DFT results

crystal	space group	theory	result
MnCu5Au2	I4/mmm	r2SCAN meta-GGA	largest on-site spin moment (sphere-integrated) 3.91 μ_B
La₃PdGa₁₀	Pmmm, #47	r2SCAN meta-GGA	mean Bader charge on lanthanum atoms 1.45 e; mean Bader charge on palladium atoms -0.95 e; mean Bader charge on gallium atoms -0.34 e
AgPoF₆	Fm3̄m, #225	r2SCAN meta-GGA	reflectance at 450 nm 0.0 %; reflectance at 550 nm 5 %; reflectance at 633 nm 57 %; reflectance at 650 nm 69 %
Mn₂Ru(CN)₆	P3̄1m, #162	r2SCAN meta-GGA	size of the Ru NMR quadrupolar coupling C_Q 32.6 MHz; highest nuclear quadrupole resonance frequency of ruthenium 9.78 MHz; main component V_zz of the EFG tensor at C -6.73 ×10²¹ V/m²; EFG asymmetry (C) 0.16; main component V_zz of the EFG tensor at N -4.85 ×10²¹ V/m²; EFG asymmetry (N) 0.01